DFT results

r2SCAN+rVV10 predicts that CsKSeS (P3m1) has a nearest neighbours (Se–S) of 2.28 Å, a nearest neighbours (K–S) of 3.20 Å and a nearest neighbours (Cs–S) of 3.56 Å.